Simulation summary

Task: estimate the PET-MAD-S 1.6 (machine-learned potential) result for orthorhombic HfTaNbC3 (space group Imm2) (remark: without LO-TO splitting).
Answer: highest-frequency Γ mode without LO–TO splitting 619 1/cm

Task: estimate the GGA-PBEsol result for a Bi_Si center in zincblende Si0.5Ge0.5 (1/16 substitution).
Answer: unit cell dimension a 5.595 Å, ⟨d⟩ from the doped site to its 4 NNs 2.700 Å and relative variation of the volume per atom 2.094 %

Task: estimate the r2SCAN+D4 result for the trigonal ordered Cd0.5Zn0.5Se (11-20) surface (space group P3m1) (t_film = 8.1 Å) (remark: doubtful: it includes the strain energy of another functional's geometry).
Answer: surface formation energy 0.39 J/m²

Q: What does LDA give for hexagonal TiMo3S8 (space group P-6m2)?
A: The average DOS within approximately ±0.4 eV of the Fermi level is 0.138 states/eV per atom.

Q: What does GGA-PBEsol give for the zincblende AlSb (1 1 0) surface (t_film = 13.1 Å)?
A: The calculated E_g (direct) is 1.156 eV.
When bulk AlSb (F-43m) is measured, the smallest direct gap is 2.2 eV.

Task: estimate the PBE+D3(BJ) result for a neutral V_Al center (site 3 of 4) in trigonal ordered AlSe0.75S0.25 (space group P3m1) (calculated in a cell of 32 atoms) (remark: doubtful: the moment doesn't fit the electron count, so bands are partly filled on this k-mesh).
Answer: calculated largest E_g near the Fermi energy 0.718 eV and calculated E_LUMO − E_HOMO 0.000 eV

Q: What does rev-vdW-DF2 give for a freestanding sheet of rhombohedral SnMgTiTe4 (space group R3m) (number of layers: 2)?
A: The magnetic moment is 0.06 μ_B/atom.

Task: estimate the GGA-PBEsol result for a neutral V_Fe center in cubic Fe (space group Fm-3m) (calculated in a cell of 27 atoms) (remark: doubtful).
Answer: average DOS within approximately ±0.4 eV of the Fermi level 1.506 states/eV per atom, near-E_F spin polarization 1.12 %, cell spin magnetic moment 3.376 Bohr magnetons and largest local magnetic moment (spin contribution) 1.125 Bohr magnetons

Task: estimate the HSE06@PBE result for a freestanding sheet of monoclinic WMoSe2Te2 (space group Cm) (1-layer).
Answer: calculated E_g (direct) 1.812 eV

Task: estimate the GGA-PBE result for Ti substituting for Ta (next to 6 C) in TaMoCN (space group P3m1) (1 in 8).
Answer: unit cell dimension a 2.947 Å, c-axis lattice parameter 11.43 Å, ⟨d⟩ from the doped site to its 6 NNs 2.244 Å and relative variation of the volume per atom -0.553 %

Q: What does LDA give for a neutral Ge_i center in quartz-type GeO2 (calculated in a cell of 27 atoms)?
A: The largest atomic shift in the host crystal is 1.415 Å.

Q: What does SevenNet-l3i5 (machine-learned potential) give for MgCdO2 (space group P4/mmm)?
A: The Hill-averaged shear modulus G_H is 60.43 GPa, the Young's modulus (Voigt–Reuss–Hill average) is 158.3 GPa, the ΔH_mix relative to MgO (Fm-3m) and CdO (Fm-3m) is 142.1 meV atom⁻¹, the Voigt-Reuss-Hill Poisson ratio ν_VRH is 0.310, the longitudinal sound velocity v_l (polycrystalline) is 6.136 km/s and the transverse sound velocity v_t of the polycrystalline aggregate is 3.219 km/s.